Calculated properties

compound, symmetry, functional, computed minimum direct band gap [eV]
ordered Mg0.2Zn0.8Te, No. 160, PBEsol, 1.268